DFT results

With rev-vdW-DF2, we obtain for Co(cyclo[CCHCHCHCH])(CO)2 adsorbed on Co/Si-terminated CoSi2(110) a shortest bond from adsorbate Co to surface Si of 2.18 Å, a shortest bond from adsorbate Co to surface Co of 2.64 Å, a shortest bond from adsorbate C to surface Si of 1.93 Å, a shortest bond from adsorbate C to surface Co of 1.88 Å, a longest Co-C bond length within the adsorbate of 2.12 Å and a longest C-C bond length within the adsorbate of 1.44 Å.